Computed values

formula; system; theory; result
gas-phase ligand-exchange reaction Hf(CH3O)(CH3)3 + Al(CH3)3 → Hf(CH3)4 + Al(CH3O)(CH3)2; -; ωB97X-D3(BJ); "Hf–O interatomic distance for the bond that reacts in the first reactant 1.91 angstrom; MBO of the reacting Hf–O bond in reactant 1 1.06; Hf partial charge in the first reactant (Hirshfeld scheme) 0.80 e; reacting Al-C bond distance in reactant 2 1.96 angstrom; Mayer's bond order for the reacting aluminum-carbon bond in the second-listed reactant 1.05; charge on the aluminum centre in the second reactant by Hirshfeld partitioning 0.59 e"
TS of the protolysis Hf(CH3O)4(g) + HI(g) → Hf(CH3O)3I(g) + CH3OH(g); on the singlet surface; ωB97X-D3(BJ); "length of the Hf-O bond being cleaved 2.00 angstrom; Hf-O Mayer bond order (breaking bond) 0.79; length of the H-I bond being cleaved 1.67 angstrom; H-I Mayer bond order (breaking bond) 0.84; bond-forming Hf···I distance 3.61 angstrom; Mayer bond order of the forming Hf-I bond 0.13"
the second intermediate in the aqueous cleavage of the Hf-O bond of Hf(OH)3-OHf(OH)3 (a cluster model of HfO2) by F⁻; "2 further explicit waters, etchant at 1 mol/L, a path on which the metal first binds the new group; at this point: with the bond whole and a new group other than water on the metal"; B3LYP-D4/C-PCM; "Hf–O_LG distance (LG: leaving group) 2.184 angstrom; internuclear separation R(Hf–F) of the new bond 2.041 angstrom; new bond–leaving group bond angle 85 °"
third transition state in the aqueous cleavage of the Hf-O bond of Hf(OH)3-OZr(OH)3 (a cluster model of doped or mixed HfO2) by HF2⁻; "3 further explicit waters, etchant at 1 mol/L, a path on which the metal first binds the new group; at this point: Hf-O breaks"; B3LYP-D4/C-PCM; "Hf–O_LG distance (LG: leaving group) 2.916 angstrom; magnitude of the imaginary frequency ν‡ 84 1/cm"